{"formula": "Ca3FeN3", "sg": "Cmcm", "case": "(001) slab, slab thickness = 5.0 Å", "xc": "PET-OMat-S (machine-learned potential)", "specific surface energy [J m-2]": 0.7}
{"formula": "MoRuNi", "sg": "P21/m", "case": "(010) slab, slab thickness = 10.6 Å", "xc": "r²SCAN+rVV10", "remark": "doubtful: it includes the strain energy of another functional's geometry", "specific surface energy [J m-2]": 3.0}
{"formula": "CoIn2", "sg": "I4/mcm", "case": "(101) slab, slab thickness = 10.5 Å", "xc": "PBEsol", "remark": "doubtful: the cells may differ in a second way, such as a distortion that only some of them made, so their differences needn't come from the stated change", "specific surface energy [J m-2]": 1.0}
{"formula": "Y2ScAlO6", "sg": "P21/c", "case": "(010) slab, slab thickness = 11.1 Å", "xc": "LDA", "remark": "doubtful: it includes the strain energy of another functional's geometry", "specific surface energy [J m-2]": 1.6}
{"formula": "Ti2W2C3", "sg": "C2/m", "case": "(010) slab, slab thickness = 7.6 Å", "xc": "r²SCAN", "specific surface energy [J m-2]": 3.4}
{"formula": "V2Mo3Cr4", "sg": "P-3m1", "case": "(10-10) slab, slab thickness = 7.3 Å", "xc": "r²SCAN", "specific surface energy [J m-2]": 3.4}
{"formula": "V3Mo2Ru", "sg": "P4/mmm", "case": "(101) slab, slab thickness = 11.4 Å", "xc": "r²SCAN+SOC", "remark": "doubtful: it includes the strain energy of another functional's geometry", "specific surface energy [J m-2]": 3.2}
{"formula": "Fe3Al2B2", "sg": "Cmmm", "case": "(110) surface, 5.7 Å film", "xc": "optB88-vdW", "remark": "doubtful: it includes the strain energy of another functional's geometry", "specific surface energy [J m-2]": 2.9}